Calculated properties

SnSi5C6 in P3m1; PBEsol; unit cell dimension a: 3.162 angstrom; c-axis length: 15.60 angstrom; ρ_calc: 4.071 g cm⁻³; average nearest-neighbor distance: 1.901 angstrom; min. Sn–1NN distance: 2.047 angstrom; longest Sn–neighbour distance in the first coordination sphere: 2.187 angstrom
NbCl2Br2 in Cm, under an applied pressure of 1.5 GPa; PBE; calculated minimum direct energy gap: 0.868 eV